DFT results

Mn3Ir3CrV in No. 187 (+2% strain along [11-20], no Poisson relaxation) was studied in DFT-PBEsol (remark: doubtful: the cells may be in different spin or electronic states, so their differences needn't come from the stated change), where its shortest Cr–neighbor distance in the first coordination shell equals 2.516 Å.